Calculated properties

Si(100)-(2×1), with one Cl on each dimer atom, etch step Cl(g) → Cl (on its neighbour Si), with the surface's Ge-Si (the named bond) parted (the first reaction of Cl• near the Ge-Si dimer bond of (*Si)2(*SiCl)GeCl; Ge in place of the reacting Si atom), 1.18 nm² cell / r2SCAN+rVV10 (remark: the path was followed in a higher electronic state) / length of the new Si-Cl bond in the product 2.07 Å